Simulation summary

When rock-salt MgS [Fm-3m, No. 225] is calculated with HSE06 hybrid DFT, the formation energy is -1.59 eV/atom. In the lab, it shows a formation enthalpy of -351 kJ/mol, or -1.82 eV/atom (rock-salt, 298 K).